First-principles data

Task: estimate the PET-OMat-S+D3(BJ) (machine-learned potential) result for Pt2 S2 Se4 Sn1 (space group C2) (remark: doubtful: it relaxed to a cell whose proportions differ from the given one's by over 8%; without LO-TO splitting).
Answer: highest zone-center phonon 312 cm-1

Q: What does PET-OMAD-S (machine-learned potential) give for Cr2 Ta1 (space group Fd-3m) (uniaxially strained by +2% along [111])?
A: The energy relative to the unstrained cell is 1.643 meV/atom and the uniaxial stress, positive in tension is 2.053 GPa.